Calculated properties

[PBE+D3(BJ)] Hf2S2Se4Zr in Cm, 2D sheet, 2-layer slab (remark: doubtful): conduction-band effective mass = 0.34 m₀